When ZrTiPd2Si4 (Pm) is calculated with SCAN, the density of states N(E) averaged over approximately E_F ± 0.2 eV is 0.275 states/eV per atom.
When CdHgSSe (R3m) (-3% biaxial strain in the (0001) plane, other dimensions held) is calculated with revPBE (remark: without LO-TO splitting), the highest phonon wavenumber at q = 0 (without LO–TO splitting) is 276 cm^-1.